DFT results

compound	case	theory	remark	result
hydroxylated monoclinic ZrO2(-111) with 4.5 bridging OH nm⁻²	reaction Ru(tmm)(CO)3 → Ru(tmm)(CO)2* + CO (Ru(tmm)(CO)3 = tricarbonyl(trimethylenemethane)ruthenium) at a full inhibitor layer of acetic acid (bound by AcOH + OH* → C2H3O2* + H2O; 4.5 per nm²), less one molecule per cell,, at a gas pressure of 10 Pa, in a 1.33 nm² simulation cell	transition-state theory on rev-vdW-DF2//r²SCAN+rVV10	not checked against measurements; no saddle was found; the products lie above the transition state; with estimated vibrations	log10 of the reaction probability per surface collision at 250 °C -17.3
the gas-phase silylation GeH4 + Si2H6 → GeH3SiH3 + SiH4	-	transition-state theory with Eckart tunneling on ωB97M-V//ωB97X-D3(BJ)	not checked against measurements	log10 per-collision reaction probability (HPL, 100 °C) -44.6; log10 per-collision reaction probability (HPL, 200 °C) -35.8; log10 per-collision reaction probability (HPL, 300 °C) -30.0; log10 per-collision reaction probability (HPL, 400 °C) -25.9
ligand redistribution RhCl(PF3)2(g) + Zn(C2H5)2(g) → Rh(C2H5)(PF3)2(g) + Zn(C2H5)Cl(g)	-	transition-state theory with Eckart tunneling on ωB97M-V//ωB97X-D3(BJ)	not checked against measurements; overstated, as the saddle lies below the reactants	log10 per-collision reaction probability (HPL, 100 °C) 0.0; log10 per-collision reaction probability (HPL, 200 °C) -0.2; log10 per-collision reaction probability (HPL, 300 °C) -1.2; log10 per-collision reaction probability (HPL, 400 °C) -2.1
homogeneous gas reaction MoOCl4 + H2 → MoH(OH)Cl4 (addition route)	-	transition-state theory with Eckart tunneling on ωB97M-V//ωB97X-D3(BJ)	not checked against measurements; may be far slower at low pressure	log10 per-collision reaction probability (HPL, 100 °C) -31.9; log10 per-collision reaction probability (HPL, 200 °C) -26.4; log10 per-collision reaction probability (HPL, 300 °C) -22.5; log10 per-collision reaction probability (HPL, 400 °C) -19.7
bare C54 TiSi2(001) surface	reaction [C4H9O3P]H* + MoCl5 → [C4H9O3P]MoCl4* + HCl at a full inhibitor layer of butylphosphonic acid (bound by BuPO3H2 → PC4H10O3* + H*; 3.8 per nm²), at a gas pressure of 10 Pa, in a 1.57 nm² simulation cell	transition-state theory on r²SCAN+rVV10	not checked against measurements; each molecule is taken to wait as the bound ion; from a constrained structure, not a true saddle; the constraint may raise the top; the products lie above the transition state; the slab has a lower form; with estimated vibrations	log10 of the reaction probability per surface collision at 400 °C -2.0
ligand redistribution BBr3(g) + BH3(g) → BHBr2(g) + BH2Br(g)	-	transition-state theory with Eckart tunneling on ωB97M-V//ωB97X-D3(BJ)	not checked against measurements; overstated, as the saddle lies below the reactants	log10 per-collision reaction probability (HPL, 100 °C) -2.5; log10 per-collision reaction probability (HPL, 200 °C) -2.7; log10 per-collision reaction probability (HPL, 300 °C) -2.9; log10 per-collision reaction probability (HPL, 400 °C) -3.0
abstraction Ga(CH3)3(g) + Cl(g) → Ga(CH2)(CH3)2(g) + HCl(g)	-	transition-state theory with Eckart tunneling on ωB97M-V//ωB97X-D3(BJ)	overstated, as the saddle lies below the reactants; the pair may be trapped as a complex	log10 per-collision reaction probability (HPL, 100 °C) -0.2; log10 per-collision reaction probability (HPL, 200 °C) -0.4; log10 per-collision reaction probability (HPL, 300 °C) -0.7; log10 per-collision reaction probability (HPL, 400 °C) -0.9
amorphous Si3N4 with 4.3 NH2 and 4.3 NH per nm²	reaction N-H* + Si2Cl6 → N-Si(SiCl3)Cl2* + HCl, 1.16 nm² cell, gas at 10 Pa	transition-state theory on optB88-vdW//r²SCAN+rVV10	r2SCAN+rVV10 missed its lab check on sticking probabilities; its edge-sharing tetrahedra may be unusually reactive; one patch of a glass that a learned potential made; the slab has a lower form	log10 of the reaction probability per surface collision at 250 °C -0.9
homogeneous gas reaction MoOF4 + BH3 → MoH(BH2O)F4 (addition route)	-	transition-state theory with Eckart tunneling on ωB97M-V//ωB97X-D3(BJ)	not checked against measurements; may be far slower at low pressure	log10 per-collision reaction probability (HPL, 100 °C) -7.8; log10 per-collision reaction probability (HPL, 200 °C) -6.9; log10 per-collision reaction probability (HPL, 300 °C) -6.4; log10 per-collision reaction probability (HPL, 400 °C) -6.0
clean (100) surface of TiN	reaction [C5H7O2]* + Ru(PhEt)(Et-chd) → [C5H7O2]Ru(PhEt)* + Et-chd (Ru(PhEt)(Et-chd) = (1-ethyl-1,4-cyclohexadiene)(ethylbenzene)ruthenium) at a full inhibitor layer of acetylacetone (enol) (bound by Hacac → C5H7O2* + ½ H2; 3.4 per nm²), less one molecule per cell,, at a gas pressure of 10 Pa, in a 1.78 nm² simulation cell	transition-state theory on optB88-vdW//r²SCAN+rVV10	not checked against measurements; a higher saddle may lie on the way; from a constrained structure, not a true saddle; with estimated vibrations	log10 of the reaction probability per surface collision at 250 °C -19.0
a-HfO2 (6.7 OH/nm²)	reaction O-H* + Zr(NMe2)4 → O-Zr(NMe2)3* + HNMe2 (Zr(NMe2)4 = tetrakis(dimethylamido)zirconium), at a gas pressure of 10 Pa, in a 1.19 nm² simulation cell	transition-state theory on HSE06-D3(BJ)//r²SCAN+rVV10	r2SCAN+rVV10 missed its lab check on sticking probabilities; an upper limit; no saddle was found; one patch of a glass that a learned potential made; with estimated vibrations	log10 of the reaction probability per surface collision at 250 °C 0.0
gas-phase reaction Hf(MeCp)2(CH3)2 + cyclo[OSiH2OSiH2OSiH2] → Hf(OSiH2OSiH2OSiH2CH3)(MeCp)2(CH3)	second reactant: a molecular model of a siloxane ring of three Si; surface modeled: silica	transition-state theory with Eckart tunneling on ωB97M-V//ωB97X-D3(BJ)	not checked against measurements	log10 per-collision reaction probability (HPL, 100 °C) -17.7; log10 per-collision reaction probability (HPL, 200 °C) -15.7; log10 per-collision reaction probability (HPL, 300 °C) -14.3; log10 per-collision reaction probability (HPL, 400 °C) -13.3